Calculated properties

| Compound | Case | Theory | Remark | Result |
|---|---|---|---|---|
| NiSi(212)/Si(001) interface with Pt substituted for Ni | 1.69 x 10^14 cm^-2 | r2SCAN | the contact is strongly strained; an idealized interface; this method failed its lab check | energy relative to the main interface site (in place of Si, in the interior of Si) 1.90 eV; energy relative to the main interface site (in place of Ni, in the second atomic layer of NiSi) 0.00 eV; energy relative to the main interface site (in place of Ni, in the third atomic layer of NiSi) 0.11 eV; energy relative to the main interface site (in place of Ni, in the interior of NiSi) 0.23 eV |
| Cl_i at the AlN/GaN(0001) heterointerface | 2.85 x 10^14 cm^-2 | HSE06 | - | energy relative to the main interface site (as an interstitial, in the interior of GaN) 0.21 eV; energy relative to the main interface site (as an interstitial, in the interface) 0.00 eV; energy relative to the main interface site (as an interstitial, in the interior of AlN) 0.39 eV |
| Ga in place of Si at the interface of NiSi2(111) on Si(111), type A | 1.95×10¹⁴ per cm² | r2SCAN | an idealized interface; this method failed its lab check | energy relative to the main interface site (in place of Si, in the interior of Si) 0.63 eV; energy relative to the main interface site (in place of Si, in the sixth atomic layer of Si) 0.61 eV; energy relative to the main interface site (in place of Si, in the third atomic layer of Si) 0.55 eV; energy relative to the main interface site (in place of Si, in the second atomic layer of Si) 0.52 eV; energy relative to the main interface site (in place of Si, in the first atomic layer of Si) 0.45 eV; energy relative to the main interface site (in place of Si, in the first atomic layer of NiSi2) 0.05 eV |
| Co impurity at the Pt site of the PtSi(001)/Si(001) heterointerface | 0.84 x 10^14 cm^-2 | r2SCAN | an idealized interface; this method failed its lab check | energy relative to the main interface site (as an interstitial, in the interior of Si) 2.15 eV; energy relative to the main interface site (in place of Pt, in the third atomic layer of PtSi) 0.20 eV; energy relative to the main interface site (in place of Pt, in the fourth atomic layer of PtSi) 0.00 eV; energy relative to the main interface site (in place of Pt, in the interior of PtSi) -0.29 eV |
| substitutional Be impurity (Ge or Si site) at the Si0.75Ge0.25-on-Si(001) interface | 1.69 x 10^14 cm^-2 | HSE06 | the alloy is an ordered stand-in | energy relative to the main interface site (in place of Si, in the interior of Si) 0.31 eV; energy relative to the main interface site (in place of Si, in the first atomic layer of Si0.75Ge0.25) 0.08 eV; energy relative to the main interface site (in place of Si, in the second atomic layer of Si0.75Ge0.25) 0.00 eV; energy relative to the main interface site (in place of Si, in the interior of Si0.75Ge0.25) -0.05 eV |
| Ge(111)/NiGe(101) heterointerface with As atoms occupying Ge sites | 1.79 x 10^14 cm^-2 | r2SCAN | a lone dopant may differ; an idealized interface; this method failed its lab check | energy relative to the main interface site (in place of Ge, in the interior of Ge) 1.31 eV; energy relative to the main interface site (in place of Ge, in the sixth atomic layer of Ge) 1.21 eV; energy relative to the main interface site (in place of Ge, in the third atomic layer of Ge) 1.03 eV; energy relative to the main interface site (in place of Ge, in the first atomic layer of Ge) 0.75 eV; energy relative to the main interface site (in place of Ge, in the first atomic layer of NiGe) 0.00 eV; energy relative to the main interface site (in place of Ge, in the second atomic layer of NiGe) 0.65 eV |
| Zn in place of Ga at the interface of Pd(001) on GaN(0001) | 1.42×10¹⁴ per cm² | r2SCAN | a lone dopant may differ; an idealized interface; this method failed its lab check on Si and Ge | energy relative to the main interface site (in place of Ga, in the interior of GaN) 1.00 eV; energy relative to the main interface site (in place of Ga, in the fifth atomic layer of GaN) 0.68 eV; energy relative to the main interface site (in place of Ga, in the third atomic layer of GaN) 0.31 eV; energy relative to the main interface site (in place of Ga, in the first atomic layer of GaN) 0.00 eV |
| P in place of Ge or Si at the interface of Si0.5Ge0.5 on Si(111) | 1.95×10¹⁴ per cm² | r2SCAN | the alloy is an ordered stand-in | energy relative to the main interface site (in place of Si, in the interior of Si) 0.00 eV; energy relative to the main interface site (in place of Si, in the sixth atomic layer of Si) 0.00 eV; energy relative to the main interface site (in place of Si, in the third atomic layer of Si) 0.00 eV; energy relative to the main interface site (in place of Si, in the second atomic layer of Si) 0.01 eV; energy relative to the main interface site (in place of Si, in the first atomic layer of Si) 0.06 eV; energy relative to the main interface site (in place of Si, in the interior of Si0.5Ge0.5) 0.17 eV |